Crystal, Space group, System, Method, Remark, Result
Ti₄CrMoPt₂, No. 123, on the lattice of Ti4CrMoCo2, DFT (r2SCAN), "doubtful: the cells may be in different spin or electronic states, so their differences needn't come from the stated change", second-order elastic constant C33 375.2 GPa; second-order elastic constant C44 57.49 GPa
InGaB2As4, P1, -, DFT-PBEsol, doubtful: the gap is so narrow that the bands may be crossed or inverted, computed E_gap 0.12 eV